{"formula": "PtIn2–diamond(001) interface", "xc": "r2SCAN with HSE06 band edges", "remark": "this method failed its lab check", "Schottky barrier Φ_n [eV]": 4.57, "Schottky barrier Φ_p [eV]": 0.73}
{"formula": "LaSb(100) (Fm-3m) on top of ZnO(10-10) (P63mc)", "xc": "r2SCAN+rVV10 with HSE06 band edges", "remark": "this method failed a lab check: a barrier's change between two metals on one substrate", "Schottky barrier Φ_n [eV]": -0.03, "Schottky barrier Φ_p [eV]": 2.56}
{"formula": "Rh(001)/HfSiO4(101) (zircon type)", "xc": "r2SCAN+rVV10 with HSE06 band edges", "Schottky barrier Φ_n [eV]": 3.90}
{"formula": "NdS(100) (Fm-3m) on top of SrZn2As2(10-11) (P-3m1)", "xc": "r2SCAN+rVV10 with HSE06 band edges", "remark": "this method failed a lab check: a barrier's change between two metals on one substrate; 4f levels left out", "Schottky barrier Φ_n [eV]": 0.23, "Schottky barrier Φ_p [eV]": 0.86}
{"formula": "Im-3m Mo(111) on P63/mmc WSe2(0001)", "xc": "r2SCAN+rVV10 with HSE06 band edges", "remark": "this method failed a lab check: a barrier's change between two metals on one substrate", "Schottky barrier Φ_n [eV]": 0.51, "Schottky barrier Φ_p [eV]": 0.90}
{"formula": "GaP covered by a-La0.9Lu0.1O0.91N0.39", "xc": "r2SCAN with hybrid band edges", "remark": "a learned potential made the glass; this method failed its lab check", "ΔE_c (insulator relative to the semiconductor) [eV]": 0.329, "ΔE_v (barrier for holes) [eV]": 0.557}
{"formula": "Ta5Si3 on N-terminated diamond(110)", "xc": "r2SCAN with HSE06 band edges", "remark": "this method failed its lab check", "Schottky barrier Φ_n [eV]": 2.66, "Schottky barrier Φ_p [eV]": 2.63}
{"formula": "RhPb2–c-BN(001) interface", "xc": "r2SCAN with HSE06 band edges", "remark": "this method failed its lab check", "Schottky barrier Φ_n [eV]": 2.47, "Schottky barrier Φ_p [eV]": 3.32}
{"formula": "Ni(111)/Si2N2O(010) (sinoite type)", "xc": "r2SCAN+rVV10 with HSE06 band edges", "Schottky barrier Φ_n [eV]": 4.06}
{"formula": "Hf3Rh5–Si(001) interface", "xc": "r2SCAN with HSE06 band edges", "remark": "this method failed its lab check", "Schottky barrier Φ_n [eV]": 0.57, "Schottky barrier Φ_p [eV]": 0.55}
{"formula": "P6/mmm BaAg5(0001) on Cm ScAl3N4(010) [wurtzite (11-20)]", "xc": "r2SCAN+rVV10 with HSE06 band edges", "remark": "this method failed a lab check: a barrier's change between two metals on one substrate", "Schottky barrier Φ_n [eV]": 2.27, "Schottky barrier Φ_p [eV]": 2.77}
{"formula": "TiRu–6H-SiC(0001) interface", "xc": "r2SCAN with HSE06 band edges", "remark": "this method failed its lab check", "Schottky barrier Φ_n [eV]": 1.09, "Schottky barrier Φ_p [eV]": 1.82}
{"formula": "Co(0001)/ScPO4(100) (zircon type)", "xc": "r2SCAN+rVV10 with HSE06 band edges", "Schottky barrier Φ_n [eV]": 2.18}
{"formula": "ReSi–Si(110) interface, with segregated C", "xc": "r2SCAN with HSE06 band edges", "remark": "this method failed its lab check", "Schottky barrier Φ_n [eV]": 0.52, "Schottky barrier Φ_p [eV]": 0.60}
{"formula": "Re(0001)/ZrO2(111) (baddeleyite structure)", "xc": "r2SCAN+rVV10 with HSE06 band edges", "Schottky barrier Φ_n [eV]": 1.49}
{"formula": "ML WSSe (S side down) supported on Cd(10-10)", "xc": "r2SCAN+rVV10 with HSE06 band edges", "remark": "this method failed a lab check: a barrier's change between two contacts, against spectra", "Schottky barrier Φ_n [eV]": 0.39, "Schottky barrier Φ_p [eV]": 1.54}
{"formula": "TaN(100) (Fm-3m) on top of HfSiO4(110) (I41/amd)", "xc": "r2SCAN+rVV10 with HSE06 band edges", "remark": "this method failed a lab check: a barrier's change between two metals on one substrate", "Schottky barrier Φ_n [eV]": 1.50, "Schottky barrier Φ_p [eV]": 5.79}
{"formula": "PtSi–Si(110) interface, with segregated La", "xc": "r2SCAN with HSE06 band edges", "remark": "this method failed its lab check", "Schottky barrier Φ_n [eV]": 0.49, "Schottky barrier Φ_p [eV]": 0.63}
{"formula": "SrSi on Si(111), with segregated Ga", "xc": "r2SCAN with HSE06 band edges", "remark": "this method failed its lab check", "Schottky barrier Φ_n [eV]": 0.74, "Schottky barrier Φ_p [eV]": 0.38}
{"formula": "Se substituting for Si at the Sc3Si5(11-20)/Si(001) interface", "case": "1.12 × 10¹⁴ atoms per square centimeter", "xc": "DFT (r2SCAN)", "remark": "an idealized interface; this method failed its lab check", "electron Schottky barrier height [eV]": 0.09, "hole Schottky barrier height [eV]": 0.68}
{"formula": "Mo3Ge on diamond(111)", "xc": "r2SCAN with HSE06 band edges", "remark": "this method failed its lab check", "Schottky barrier Φ_n [eV]": 3.95, "Schottky barrier Φ_p [eV]": 1.35}
{"formula": "In–GaN(10-10) interface", "xc": "r2SCAN with HSE06 band edges", "remark": "this method failed its lab check", "Schottky barrier Φ_n [eV]": 0.93, "Schottky barrier Φ_p [eV]": 2.22}
{"formula": "Sn–3C-SiC(001) interface", "xc": "r2SCAN with HSE06 band edges", "remark": "this method failed its lab check", "Schottky barrier Φ_n [eV]": 0.58, "Schottky barrier Φ_p [eV]": 1.65}
{"formula": "NiSi(001) film on Si(001) substrate, Y on the Ni site at the interface", "case": "1.12 × 10¹⁴ atoms per square centimeter", "xc": "DFT (r2SCAN)", "remark": "another sort of site lies lower; an idealized interface; this method failed its lab check", "electron Schottky barrier height [eV]": 0.43, "hole Schottky barrier height [eV]": 0.35}
{"formula": "amorphous La0.5Si0.5O1.5N0.17 on monolayer MoTe2", "xc": "r2SCAN with hybrid band edges", "remark": "a learned potential made the glass; this method failed its lab check", "ΔE_c (insulator relative to the semiconductor) [eV]": 2.622, "ΔE_v (barrier for holes) [eV]": 1.726}
{"formula": "Sc3FeC4–BP(001) interface", "xc": "r2SCAN with HSE06 band edges", "remark": "this method failed its lab check", "Schottky barrier Φ_n [eV]": 0.91, "Schottky barrier Φ_p [eV]": 1.04}
{"formula": "amorphous Pr0.7Be0.3O1.35 on InGaAs2", "xc": "r2SCAN with hybrid band edges", "remark": "a learned potential made the glass; this method failed its lab check; 4f levels left out", "ΔE_c (insulator relative to the semiconductor) [eV]": 2.903, "ΔE_v (barrier for holes) [eV]": 2.051}
{"formula": "CoGa(110) (Pm-3m) on top of Fe3Al2Si3(001) (P-1)", "xc": "r2SCAN+rVV10 with HSE06 band edges", "remark": "this method failed a lab check: a barrier's change between two metals on one substrate", "Schottky barrier Φ_n [eV]": 0.76, "Schottky barrier Φ_p [eV]": 0.25}
{"formula": "ScNiGa2–6H-SiC(0001) interface", "xc": "r2SCAN with HSE06 band edges", "remark": "this method failed its lab check", "Schottky barrier Φ_n [eV]": 0.80, "Schottky barrier Φ_p [eV]": 2.11}
{"formula": "PtSe2(0001) (P-3m1) on top of SrTe(100) (Fm-3m)", "xc": "r2SCAN+rVV10 with HSE06 band edges", "remark": "this method failed a lab check: a barrier's change between two metals on one substrate", "Schottky barrier Φ_n [eV]": 1.85, "Schottky barrier Φ_p [eV]": 0.35}
{"formula": "VIr on β-Ga2O3(001)", "xc": "r2SCAN with HSE06 band edges", "remark": "this method failed its lab check", "Schottky barrier Φ_n [eV]": -0.05, "Schottky barrier Φ_p [eV]": 4.24}
{"formula": "amorphous Tm2O3 on monolayer WSe2", "xc": "r2SCAN with hybrid band edges", "remark": "a learned potential made the glass; this method failed its lab check; 4f levels left out", "ΔE_c (insulator relative to the semiconductor) [eV]": 2.587, "ΔE_v (barrier for holes) [eV]": 1.307}